Relaxed structures from a DFT study of a Si vacancy near the interface of Si3N4 on Si(111)

They can include metastable forms and reference structures, such as a clean host or a free molecule. Learned potentials proposed many of the starting structures, and made any amorphous part.

A periodic cell (H25N83Si171), relaxed in r2SCAN:
279
Lattice="11.5491 0 0 0 13.3358 0 -0.9832 0.6514 26.3475" pbc="T T T"
Si 7.406 6.499 0.445
Si 1.598 3.382 0.486
Si 11.116 6.679 0.478
Si 3.598 6.923 0.58
Si 11.214 0.309 0.723
Si 5.259 3.598 0.686
Si 1.776 10.181 0.663
Si 5.673 10.21 0.711
Si 3.484 0.185 0.751
Si 9.303 10.24 0.92
Si 9.325 3.383 1.003
Si 7.476 0.189 1.144
Si 1.621 5.683 1.181
Si 11.298 9.002 1.254
Si 7.456 8.854 1.377
Si 5.424 5.753 1.53
Si 3.672 9.102 1.463
Si 1.563 12.398 1.483
Si 5.452 12.411 1.543
Si 3.471 2.381 1.562
Si 7.237 2.482 1.61
Si 9.289 5.66 1.606
Si 11.306 2.409 1.714
Si 9.417 12.424 1.799
Si 1.635 5.694 3.669
Si 11.292 9.024 3.71
Si 7.415 8.997 3.777
Si 3.609 9.069 3.821
Si 3.529 2.398 3.908
Si 5.479 5.749 3.897
Si 1.604 12.407 3.855
Si 5.455 12.428 3.887
Si 7.351 2.431 3.951
Si 11.271 2.392 4.022
Si 9.295 5.715 3.953
Si 9.396 12.404 4.079
Si 1.66 7.914 4.521
Si 3.531 4.624 4.641
Si 9.357 7.964 4.607
Si 3.543 11.292 4.617
Si 7.389 11.264 4.596
Si 1.637 1.268 4.735
Si 5.45 1.305 4.724
Si 11.271 4.638 4.657
Si 5.497 7.964 4.668
Si 11.302 11.222 4.678
Si 9.296 1.318 4.755
Si 7.359 4.62 4.773
Si 1.654 7.922 6.909
Si 3.54 4.608 7.034
Si 11.23 4.626 7.025
Si 5.482 7.974 7.017
Si 9.324 7.968 6.962
Si 3.555 11.309 6.965
Si 7.374 11.305 6.972
Si 11.281 11.29 7.016
Si 1.634 1.29 7.076
Si 5.466 1.312 7.08
Si 9.297 1.302 7.106
Si 7.351 4.604 7.143
Si 11.253 6.859 7.721
Si 1.655 10.154 7.691
Si 9.313 10.202 7.704
Si 11.249 0.197 7.845
Si 1.598 3.525 7.836
Si 3.568 6.83 7.779
Si 7.395 6.858 7.795
Si 5.461 10.206 7.788
Si 3.562 13.511 7.819
Si 9.303 3.509 7.905
Si 7.364 13.513 7.88
Si 5.414 3.492 7.996
Si 1.649 10.17 10.005
Si 9.311 10.223 10.026
Si 3.589 6.817 10.142
Si -0.317 6.861 10.055
Si 7.376 6.855 10.139
Si 5.456 10.221 10.148
Si 1.553 3.536 10.201
Si 3.55 13.523 10.155
Si -0.28 13.576 10.218
Si 9.263 3.492 10.29
Si 7.359 13.518 10.278
Si 5.374 3.455 10.457
Si -0.3 9.108 10.698
Si 3.525 9.049 10.822
Si 7.41 9.104 10.832
Si 1.656 12.363 10.845
Si 1.603 5.803 10.881
Si 9.309 5.763 10.885
Si 9.342 12.411 10.896
Si -0.333 2.473 11.148
Si 5.502 5.745 11.09
Si 5.413 12.402 11.083
Si 3.318 2.316 11.163
Si 7.362 2.368 11.228
Si -0.273 9.231 12.982
Si 3.475 9.096 13.135
Si 7.432 9.205 13.147
Si 9.377 5.869 13.205
Si 1.646 5.973 13.214
Si 9.425 12.452 13.221
Si 1.779 12.59 13.166
Si 2.305 1.667 13.363
Si 5.7 5.87 13.491
Si 5.371 12.356 13.502
Si -0.005 2.626 13.59
Si 7.452 2.36 13.684
Si 9.394 8.143 13.879
Si -0.125 11.407 13.886
Si 1.502 8.17 14.033
Si 5.474 8.211 13.971
Si 7.475 11.38 14.012
Si -0.22 5.078 14.215
Si 3.587 5.21 14.202
Si 3.407 11.156 14.171
Si 9.693 1.138 14.352
Si 7.654 4.702 14.351
Si 5.169 1.135 14.528
N 3.554 1.885 14.563
H 7.604 11.145 15.481
N 3.181 4.652 15.64
N 9.699 8.282 15.598
N 5.424 8.737 15.614
N 0.215 11.254 15.614
H 7.103 2.039 15.804
N -0.547 5.903 15.818
N 1.051 8.454 15.778
N 3.041 10.472 15.818
N 9.95 13.593 15.886
N 8.087 4.82 16.048
H 9.401 9.17 15.994
H 6.193 8.394 16.186
N 4.933 0.82 16.258
Si 3.386 1.607 16.323
Si -0.41 7.643 16.311
Si 1.367 10.123 16.32
H 2.238 0.696 16.411
Si 9.72 5.02 16.637
Si 4.342 9.587 16.637
H -0.276 3.242 16.703
Si -0.485 12.408 16.689
N 7.194 2.198 16.808
N 10.277 3.391 16.812
Si 3.916 4.371 17.129
Si 7.072 3.898 17.228
Si 8.873 13.322 17.223
N 5.554 4.488 17.359
N 7.185 12.958 17.355
Si 6.089 1.052 17.482
H 3.255 7.637 17.47
H 8.224 7.829 17.544
N 3.309 2.745 17.631
H 3.569 12.396 17.608
H 1.998 5.583 17.667
N 5.27 10.556 17.702
N 9.761 11.87 17.67
N 3.696 8.496 17.784
N 0.705 13.03 17.787
N 1.024 10.396 18.023
H 0.574 0.653 18.082
N 2.866 5.356 18.13
N 10.871 8.15 18.052
Si 6.674 11.473 18.077
N 9.615 5.79 18.176
Si 9.647 2.721 18.259
N 9.439 1.042 18.441
Si 9.312 7.413 18.421
N 3.268 12.135 18.543
N 8.157 3.599 18.619
N 7.908 10.33 18.55
Si 1.6 11.92 18.734
H 10.181 5.362 18.901
N 5.165 1.415 19.032
Si 0.124 9.329 19.047
H 0.189 3.52 19.129
Si 9.3 11.199 19.145
Si 4.499 11.132 19.204
Si 3.761 2.535 19.305
Si 4.457 8.347 19.305
N -0.6 2.946 19.397
N 6.154 8.1 19.369
N 5.928 12.053 19.507
H 7.378 1.066 19.555
Si 7.38 9.229 19.695
Si 3.066 5.526 19.778
Si 8.743 0.659 19.945
H 1.747 1.432 19.906
N 8.501 7.75 20.01
N 10.384 10.138 20.022
N 3.717 7.09 20.144
N 4.069 4.101 20.223
Si 7.794 4.168 20.155
Si 5.588 13.568 20.197
N 6.592 5.393 20.251
N 4.155 9.783 20.279
N 8.64 12.319 20.313
N 2.452 1.973 20.402
N 1.217 8.986 20.362
Si 6.838 6.987 20.464
N 1.54 11.939 20.464
N 1.528 6.101 20.571
Si 2.225 7.666 20.843
H 9.101 7.845 20.838
N 9.278 4.519 20.934
Si 10.39 3.169 20.975
N 9.202 1.815 21.157
N 6.788 3.221 21.219
Si 5.502 4.369 21.186
N 7.226 9.923 21.226
N 4.397 12.915 21.285
Si 1.386 10.465 21.391
N 6.596 0.634 21.578
Si 2.793 12.478 21.634
Si 7.765 11.544 21.714
N 0.336 3.91 21.782
Si 10.234 10.09 21.796
Si 0.656 5.572 21.924
Si 7.631 1.952 21.966
Si 2.079 1.969 22.146
N 6.537 7.34 22.134
Si 3.79 9.621 22.051
N 2.748 8.232 22.393
N 2.765 10.909 22.366
Si 9.419 5.028 22.526
N 10.698 6.201 22.533
N 0.169 10.418 22.532
Si 6.625 8.959 22.554
N 9.142 11.163 22.608
Si 5.514 13.121 22.586
N 2.425 13.686 22.725
N 5.174 4.974 22.831
N 9.618 8.691 22.77
N 6.557 11.878 23.025
H 2.588 5.461 23.134
N 5.102 9.529 23.079
N 0.607 1.916 23.169
N 3.328 2.698 23.208
N 8.041 5.492 23.319
N 1.672 5.871 23.316
N 9.953 3.626 23.425
Si 6.443 6.096 23.372
Si 0.098 3.515 23.485
N 7.815 1.906 23.666
Si 10.481 7.467 23.666
Si 1.976 7.532 23.791
Si 8.919 9.921 23.801
Si 3.293 1.082 23.994
Si 4.382 3.854 23.974
N 4.96 13.913 24.003
N 7.306 9.519 24.095
Si 5.961 10.64 24.082
N 0.426 8.196 24.152
Si 0.207 9.936 24.191
Si 6.353 1.538 24.551
Si 9.121 2.672 24.589
Si 0.589 1.695 24.877
N 5.595 2.996 24.853
N 10.187 10.174 24.917
Si 8.334 5.694 25
H 3.912 7.953 24.987
H 2.061 11.156 24.991
N 6.707 6.438 25.144
N 9.662 6.869 25.139
N 0.637 3.472 25.158
H 6.274 3.675 25.196
N 2.961 7.657 25.188
H 4.941 12.251 25.208
N 10.348 1.462 25.343
H 3.311 5.537 25.308
N 1.148 10.825 25.278
H 10.149 11.111 25.301
N 2.167 0.983 25.358
N 3.855 4.685 25.37
N 5.055 11.25 25.374
N 8.52 4.032 25.602
H 7.663 13.343 25.599
H 8.133 11.288 25.831
N 7.059 0.777 25.859

A periodic cell (H25N83Si171), relaxed in r2SCAN:
279
Lattice="11.5491 0 0 0 13.3358 0 -0.9832 0.6514 26.3475" pbc="T T T"
Si 7.428 6.51 0.449
Si 1.613 3.398 0.489
Si 11.137 6.686 0.466
Si 3.612 6.938 0.567
Si 11.231 0.322 0.739
Si 5.274 3.608 0.699
Si 1.788 10.189 0.665
Si 5.689 10.221 0.719
Si 3.496 0.198 0.769
Si 9.323 10.254 0.928
Si 9.345 3.39 1.007
Si 7.492 0.198 1.154
Si 1.641 5.701 1.184
Si 11.317 9.01 1.268
Si 7.477 8.869 1.39
Si 5.44 5.772 1.526
Si 3.688 9.121 1.476
Si 1.582 12.409 1.505
Si 3.484 2.395 1.576
Si 7.258 2.491 1.622
Si 9.32 5.67 1.602
Si 5.468 12.421 1.559
Si 11.331 2.424 1.73
Si 9.437 12.437 1.811
Si 1.675 5.727 3.677
Si 11.33 9.052 3.725
Si 7.452 9.019 3.794
Si 3.56 2.421 3.926
Si 9.354 5.741 3.95
Si 5.514 5.782 3.895
Si 3.641 9.117 3.851
Si 1.641 12.437 3.887
Si 5.488 12.45 3.907
Si 11.317 2.415 4.047
Si 7.383 2.452 3.968
Si 9.431 12.427 4.093
Si 1.699 7.949 4.543
Si 3.569 4.654 4.644
Si 9.402 7.987 4.62
Si 7.425 11.286 4.615
Si 5.479 1.324 4.748
Si 7.411 4.659 4.746
Si 11.327 4.663 4.68
Si 5.528 7.995 4.683
Si 11.338 11.25 4.703
Si 3.578 11.345 4.69
Si 1.682 1.294 4.785
Si 9.335 1.342 4.767
Si 1.706 7.968 6.936
Si 3.593 4.647 7.034
Si 5.52 8.013 7.035
Si 9.385 7.994 6.98
Si -0.224 11.324 7.045
Si 7.418 11.329 6.992
Si 1.697 1.33 7.144
Si 5.505 1.344 7.11
Si 9.344 1.328 7.118
Si -0.235 4.653 7.057
Si 7.431 4.658 7.102
Si 3.6 11.404 7.067
Si 1.703 10.203 7.739
Si 9.359 10.224 7.726
Si -0.23 6.886 7.755
Si 3.611 6.859 7.801
Si 7.445 6.899 7.793
Si 5.502 10.244 7.822
Si -0.253 0.23 7.875
Si 7.408 0.202 7.893
Si 9.366 3.546 7.886
Si 1.682 3.56 7.911
Si 5.507 3.556 7.928
Si 3.617 0.285 8.016
Si -0.235 6.909 10.096
Si 7.444 6.915 10.134
Si 9.359 10.249 10.05
Si 1.714 10.255 10.057
Si -0.237 0.275 10.249
Si 3.639 6.839 10.164
Si 5.495 10.265 10.182
Si 9.356 3.528 10.261
Si 1.693 3.606 10.305
Si 5.529 3.585 10.336
Si 7.399 13.539 10.289
Si 3.639 0.429 10.442
Si -0.241 9.157 10.73
Si 3.571 9.071 10.836
Si 9.37 5.796 10.866
Si 7.454 9.14 10.856
Si 9.379 12.428 10.901
Si 1.73 12.475 10.904
Si 1.663 5.852 10.992
Si -0.248 2.51 11.135
Si 5.592 5.812 11.088
Si 7.437 2.408 11.169
Si 5.465 12.433 11.162
Si 3.6 2.751 11.444
Si -0.272 9.027 13.014
Si 3.484 8.994 13.144
Si 9.368 5.754 13.185
Si 7.406 9.035 13.172
Si 9.389 12.313 13.218
Si 1.676 12.355 13.22
Si 1.794 5.764 13.363
Si 5.592 5.68 13.511
Si 7.412 2.282 13.616
Si -0.158 2.561 13.56
Si 5.414 12.234 13.575
Si 3.649 4.301 13.826
Si 9.374 7.99 13.883
Si -0.207 11.19 13.911
Si 5.429 8.037 14.004
Si 1.823 1.214 14.051
Si 1.549 8.01 14.085
Si 7.476 11.196 14.063
Si -0.22 5.001 14.2
Si 3.402 11.051 14.175
Si 9.602 1.03 14.305
Si 7.63 4.617 14.311
Si 5.165 1.079 14.352
N 3.55 3.692 15.465
H 7.68 10.998 15.531
N 9.691 8.178 15.6
N 5.395 8.664 15.62
N 0.153 11.173 15.645
N 1.934 1.313 15.768
H 7.037 2.101 15.758
N -0.525 5.832 15.814
N 1.051 8.388 15.806
N 3.007 10.419 15.823
N 9.881 13.549 15.866
N 8.089 4.786 16.007
H 9.376 9.07 15.972
N 4.748 1.069 16.095
H 6.148 8.319 16.212
Si 3.343 2.128 16.251
Si -0.411 7.574 16.32
Si 1.342 10.062 16.334
H 1.62 0.566 16.398
H -0.327 3.121 16.642
Si 9.714 4.976 16.61
Si 4.315 9.544 16.625
Si -0.566 12.358 16.672
N 7.105 2.222 16.769
N 10.248 3.345 16.812
Si 4.001 4.341 17.106
Si 7.075 3.918 17.207
Si 8.781 13.319 17.192
N 7.063 12.973 17.261
Si 5.942 1.091 17.367
N 5.594 4.616 17.365
H 3.245 7.598 17.49
H 8.186 7.826 17.536
H 1.967 5.425 17.577
H 3.527 12.406 17.583
N 5.232 10.541 17.676
N 9.687 11.876 17.675
N 0.668 13.008 17.744
N 3.276 2.849 17.794
N 3.665 8.478 17.781
N 2.921 5.482 17.919
N 1.008 10.358 18.034
Si 6.625 11.474 18.035
N 9.584 5.769 18.139
N 10.848 8.117 18.053
H 0.361 0.538 18.179
Si 9.612 2.695 18.256
N 9.368 1.021 18.421
Si 9.28 7.393 18.396
N 7.863 10.334 18.535
N 3.23 12.129 18.514
N 8.13 3.588 18.608
Si 1.569 11.89 18.721
H 10.158 5.356 18.867
N 5.121 1.405 18.996
Si 0.092 9.301 19.049
H 0.158 3.46 19.113
Si 9.255 11.188 19.147
Si 4.467 11.128 19.177
Si 4.446 8.351 19.285
Si 3.756 2.542 19.384
N -0.629 2.892 19.395
N 6.138 8.097 19.363
H 7.321 1.036 19.535
N 5.895 12.049 19.474
Si 3.071 5.541 19.648
Si 7.357 9.229 19.682
Si 8.686 0.646 19.936
H 1.731 1.479 19.923
N 8.483 7.743 19.993
N 10.353 10.128 20.014
Si 7.77 4.162 20.147
N 3.707 7.075 20.095
N 4.054 4.137 20.204
N 6.58 5.397 20.25
Si 5.576 13.565 20.165
N 4.135 9.781 20.259
N 8.603 12.308 20.317
N 1.188 8.961 20.364
N 2.45 1.966 20.453
N 1.52 6.069 20.48
Si 6.828 6.989 20.46
N 1.516 11.93 20.452
Si 2.215 7.64 20.807
H 9.091 7.838 20.814
N 9.26 4.505 20.92
Si 10.364 3.148 20.971
N 9.16 1.805 21.14
N 6.755 3.225 21.213
Si 5.481 4.394 21.189
N 7.212 9.914 21.219
N 4.376 12.914 21.265
Si 1.368 10.45 21.38
N 6.56 0.646 21.563
Si 2.777 12.472 21.63
Si 7.752 11.527 21.718
N 0.317 3.892 21.758
Si 10.219 10.078 21.791
Si 0.658 5.551 21.861
Si 7.6 1.955 21.962
Si 3.781 9.613 22.03
N 6.528 7.335 22.133
Si 2.077 1.949 22.179
N 2.748 10.895 22.348
N 2.758 8.207 22.355
Si 9.418 5.022 22.51
N 10.706 6.189 22.502
N 0.155 10.413 22.525
Si 6.612 8.954 22.55
N 9.13 11.149 22.608
Si 5.494 13.12 22.569
N 5.17 4.976 22.842
N 9.61 8.677 22.76
N 2.421 13.663 22.75
H 2.611 5.469 23.044
N 6.542 11.878 23.009
N 5.089 9.532 23.067
N 0.608 1.919 23.182
N 3.333 2.685 23.221
N 1.689 5.86 23.243
N 8.047 5.491 23.315
N 9.949 3.615 23.408
Si 6.447 6.094 23.377
Si 0.099 3.523 23.475
Si 10.49 7.454 23.643
N 7.809 1.903 23.66
Si 1.983 7.518 23.758
Si 8.913 9.903 23.799
Si 3.295 1.068 24.013
Si 4.381 3.848 23.985
N 4.961 13.9 24.004
N 0.436 8.184 24.123
N 7.294 9.517 24.087
Si 5.951 10.641 24.074
Si 0.206 9.924 24.185
Si 6.353 1.527 24.554
Si 9.121 2.669 24.587
Si 0.591 1.712 24.892
N 5.594 2.986 24.859
N 10.185 10.147 24.911
Si 8.348 5.694 24.997
H 3.918 7.919 24.96
H 2.055 11.149 24.982
N 6.723 6.442 25.146
N 9.683 6.862 25.125
N 0.636 3.492 25.155
H 6.273 3.661 25.208
N 2.959 7.653 25.166
H 4.948 12.253 25.209
H 3.315 5.534 25.313
N 1.144 10.816 25.274
H 10.147 11.077 25.311
N 2.168 0.995 25.376
N 10.353 1.471 25.354
N 3.861 4.683 25.38
N 5.059 11.25 25.375
N 8.533 4.032 25.602
H 7.671 13.341 25.609
H 8.155 11.296 25.836
N 7.064 0.775 25.864

A periodic cell (H25N83Si171), relaxed in r2SCAN:
279
Lattice="11.5491 0 0 0 13.3358 0 -0.9832 0.6514 26.3475" pbc="T T T"
Si 1.6 3.391 0.504
Si 7.413 6.508 0.463
Si 11.126 6.687 0.491
Si 3.603 6.932 0.582
Si 11.216 0.315 0.734
Si 5.261 3.603 0.704
Si 1.782 10.187 0.675
Si 5.682 10.217 0.718
Si 3.486 0.192 0.771
Si 9.309 10.237 0.934
Si 9.329 3.39 1.007
Si 7.48 0.193 1.149
Si 1.628 5.689 1.198
Si 11.305 9.002 1.278
Si 7.459 8.856 1.399
Si 5.425 5.759 1.541
Si 3.678 9.108 1.477
Si 1.565 12.402 1.501
Si 3.471 2.386 1.582
Si 7.24 2.484 1.617
Si 9.297 5.663 1.621
Si 5.455 12.414 1.56
Si 11.306 2.413 1.729
Si 9.418 12.423 1.808
Si 1.635 5.679 3.689
Si 11.291 9.006 3.733
Si 7.415 8.98 3.807
Si 3.608 9.062 3.841
Si 3.523 2.386 3.93
Si 5.468 5.741 3.911
Si 1.601 12.396 3.877
Si 5.453 12.415 3.908
Si 7.341 2.42 3.962
Si 11.267 2.378 4.04
Si 9.295 5.696 3.975
Si 9.39 12.39 4.09
Si 1.662 7.895 4.541
Si 9.359 7.941 4.637
Si 7.386 11.248 4.62
Si 3.54 11.284 4.648
Si 5.443 1.29 4.748
Si 3.527 4.608 4.671
Si 11.274 4.621 4.684
Si 5.49 7.95 4.696
Si 11.296 11.206 4.692
Si 1.632 1.255 4.762
Si 9.286 1.303 4.761
Si 7.344 4.609 4.784
Si 1.656 7.885 6.929
Si 5.471 7.948 7.05
Si 9.328 7.924 7.001
Si 3.548 11.297 7.003
Si 7.369 11.276 6.998
Si 11.271 11.257 7.031
Si 1.626 1.267 7.108
Si 5.45 1.289 7.108
Si 9.278 1.278 7.11
Si 3.533 4.575 7.071
Si 11.236 4.589 7.058
Si 7.318 4.578 7.154
Si 1.65 10.118 7.699
Si 9.307 10.161 7.726
Si -0.281 6.815 7.766
Si 3.562 6.793 7.822
Si 7.383 6.826 7.823
Si 5.453 10.182 7.818
Si 11.228 13.503 7.843
Si 1.602 3.489 7.901
Si 9.276 3.492 7.888
Si 3.55 13.5 7.88
Si 7.35 13.488 7.9
Si 5.395 3.456 8.053
Si 1.641 10.112 10.01
Si 9.301 10.161 10.049
Si -0.282 6.794 10.11
Si 3.586 6.756 10.192
Si 7.357 6.808 10.17
Si 5.445 10.192 10.181
Si -0.321 13.534 10.21
Si 3.532 13.525 10.234
Si 1.564 3.476 10.286
Si 9.205 3.468 10.256
Si 7.34 13.492 10.299
Si 5.321 3.385 10.543
Si -0.301 9.047 10.715
Si 3.521 9 10.844
Si 1.628 12.318 10.8
Si 9.308 5.727 10.885
Si 7.393 9.056 10.857
Si 9.312 12.354 10.891
Si 1.629 5.729 11.007
Si -0.409 2.449 11.089
Si 5.499 5.683 11.149
Si 5.398 12.378 11.118
Si 7.354 2.335 11.275
Si 3.264 2.262 11.425
Si -0.242 9.057 13
Si 1.659 12.431 13.107
Si 9.387 5.834 13.201
Si 3.495 9.059 13.157
Si 7.404 9.124 13.172
Si 9.375 12.335 13.213
Si 1.861 5.728 13.373
Si 1.849 1.462 13.522
Si -0.237 2.597 13.494
Si 5.351 12.431 13.535
Si 5.648 5.75 13.572
Si 7.538 2.318 13.762
Si 9.387 8.083 13.89
Si -0.185 11.244 13.877
Si 3.807 4.347 14.021
Si 5.458 8.114 14.019
Si 7.41 11.312 14.026
Si 1.583 8.026 14.084
Si -0.199 5.066 14.195
Si 3.397 11.157 14.156
Si 9.65 1.047 14.303
Si 5.431 1.343 14.386
Si 7.686 4.688 14.367
N 2.258 1.394 15.241
H 2.274 0.415 15.517
H 7.578 11.1 15.497
N 3.536 3.872 15.638
N 9.716 8.25 15.606
N 5.423 8.747 15.629
N 0.174 11.197 15.605
N -0.508 5.887 15.822
N 1.085 8.429 15.802
N 3.031 10.495 15.813
N 9.951 13.584 15.874
H 9.411 9.14 15.991
N 4.828 1.218 16.087
N 8.101 4.904 16.072
Si 3.402 2.23 16.204
H 6.205 8.447 16.208
Si -0.387 7.632 16.319
Si 1.367 10.115 16.317
H 8.037 2.086 16.448
H -0.36 3.134 16.559
Si 9.742 5.044 16.645
Si 4.341 9.623 16.629
N 7.09 2.36 16.677
Si -0.465 12.411 16.653
N 10.246 3.393 16.822
Si 3.986 4.376 17.243
Si 8.884 13.309 17.215
Si 6.024 1.192 17.345
Si 7.093 4.006 17.25
N 7.144 13.051 17.261
N 5.588 4.593 17.509
H 3.244 7.689 17.486
H 8.231 7.837 17.544
H 3.594 12.46 17.611
N 0.815 13.051 17.642
H 1.961 5.46 17.651
N 5.277 10.608 17.676
N 9.801 11.907 17.697
H 0.864 0.716 17.771
N 3.205 2.82 17.814
N 3.688 8.552 17.788
N 2.906 5.506 18.017
N 1.023 10.43 18.02
Si 6.672 11.544 18.03
N -0.666 8.175 18.054
N 9.657 5.816 18.182
Si 9.675 2.755 18.296
N 9.394 1.082 18.413
Si 9.326 7.438 18.419
N 7.908 10.388 18.527
N 3.291 12.179 18.539
N 8.186 3.644 18.624
Si 1.625 11.954 18.701
H 10.252 5.414 18.899
N 5.159 1.46 18.99
Si 0.13 9.358 19.044
H 0.218 3.506 19.157
Si 4.523 11.177 19.196
Si 9.308 11.225 19.156
Si 4.467 8.393 19.294
Si 3.751 2.545 19.393
N -0.579 2.947 19.43
N 6.163 8.135 19.356
H 7.355 1.081 19.54
N 5.953 12.103 19.478
Si 3.077 5.579 19.725
Si 7.382 9.275 19.67
Si 8.72 0.691 19.935
H 1.686 1.572 19.928
N 8.509 7.792 20
N 10.386 10.159 20.024
N 3.725 7.126 20.12
N 4.06 4.155 20.23
Si 7.803 4.202 20.164
Si 5.613 13.621 20.156
N 6.608 5.433 20.267
N 4.178 9.827 20.268
N 8.647 12.352 20.313
N 1.227 9.017 20.355
N 1.538 11.978 20.437
N 2.445 1.982 20.467
N 1.536 6.12 20.536
Si 6.85 7.03 20.462
Si 2.232 7.694 20.831
H 9.105 7.894 20.829
N 9.29 4.547 20.943
Si 10.393 3.191 21.004
N 9.189 1.846 21.144
N 6.785 3.259 21.22
Si 5.504 4.42 21.194
N 7.232 9.955 21.21
N 4.402 12.964 21.248
Si 1.39 10.505 21.375
N 6.591 0.678 21.564
Si 2.8 12.521 21.611
Si 7.774 11.569 21.712
N 0.35 3.929 21.793
Si 10.245 10.11 21.799
Si 0.678 5.591 21.913
Si 7.626 1.987 21.967
Si 3.8 9.659 22.036
N 6.546 7.373 22.135
Si 2.08 1.973 22.19
N 2.774 10.947 22.336
N 2.766 8.261 22.378
Si 9.433 5.057 22.533
N -0.827 6.219 22.54
Si 6.631 8.995 22.545
N 0.183 10.446 22.528
N 9.15 11.184 22.604
Si 5.513 13.154 22.562
N 5.181 5.005 22.845
N 9.632 8.712 22.771
N 2.437 13.689 22.751
N 6.559 11.912 23.007
H 2.631 5.511 23.087
N 5.108 9.569 23.067
N 0.606 1.929 23.186
N 3.335 2.709 23.231
N 8.055 5.522 23.325
N 1.71 5.901 23.286
N 9.96 3.636 23.416
Si 6.455 6.127 23.379
Si 0.108 3.534 23.496
N 7.823 1.922 23.665
Si 10.499 7.488 23.671
Si 1.998 7.561 23.781
Si 8.93 9.943 23.8
Si 3.305 1.089 24.016
Si 4.39 3.87 23.987
N 4.972 13.926 23.998
N 0.446 8.22 24.145
N 7.312 9.552 24.083
Si 5.968 10.675 24.075
Si 0.22 9.96 24.19
Si 6.362 1.55 24.553
Si 9.128 2.687 24.592
Si 0.592 1.712 24.896
N 5.61 3.012 24.853
N 10.198 10.19 24.913
Si 8.346 5.716 25.009
H 3.934 7.935 24.997
H 2.068 11.181 25.008
N 9.679 6.886 25.144
N 0.639 3.492 25.169
H 6.291 3.687 25.199
N 6.72 6.461 25.153
N 2.971 7.676 25.188
H 4.955 12.271 25.224
H 3.288 5.524 25.325
N 1.155 10.843 25.287
H 10.16 11.117 25.321
N 2.171 0.998 25.376
N 10.352 1.477 25.354
N 3.858 4.689 25.386
N 5.071 11.268 25.381
N 8.532 4.049 25.604
H 7.663 13.347 25.602
H 8.138 11.275 25.843
N 7.064 0.785 25.862
